Calculated properties

| Compound | Symmetry | Method | Result |
|---|---|---|---|
| Ti2CoIr2CuIn2 | P-4m2 | DFT-r2SCAN | Cu 3d orbital occupancy per atom 9.7; Cu 3d-band center vs. E_F (occupied states) -3.33 eV; In 5s orbital occupancy per atom 1.2; In 5s-band center vs. E_F (occupied states) -7.04 eV; In 5p orbital occupancy per atom 2.6; In 5p-band center vs. E_F (occupied states) -3.72 eV |
| Al1 Ba2 Nd1 O5 | P21, #4 | r2SCAN shifted to the HSE06 gap | refractive index in the long-wavelength limit 1.89; electronic dielectric constant 3.56; refractive index n (λ = 589 nm) 1.92; optical birefringence (λ → ∞) 0.045; 589 nm birefringence 0.048; Abbe value 39 |
| Ag6 Cl1 Gd1 O8 | Fm-3m, #225 | DFT-HSE06 | calculated VBM–CBM gap 0.00 eV |
| La3 Mg1 N1 | Pm-3m, #221 | r2SCAN+rVV10 | elastic tensor component C11 112 GPa; elastic tensor component C12 33.2 GPa; elastic tensor component C44 34.9 GPa |
| Au1 C2 Sc4 Si1 | P-6m2, #187 | DFT-r2SCAN | λ at the reflectance dip 510 nm; reflectivity at the bottom of the spectral dip 55 % |
| VTe4I | P-1 | r2SCAN+rVV10 | energy above the convex hull 99 meV/atom; cohesive energy (E_coh) 2.98 eV/atom; crystal density 6.06 g cm⁻³; formation energy with SOC -0.245 eV/atom |
| In2 Ir3 Nb1 | P4/mmm, #123 | DFT-r2SCAN | N(E_F) with SOC 0.53 per eV per atom |
| CsVCl3 | P63/mmc | DFT-HSE06 | calculated lowest direct bandgap 4.43 eV |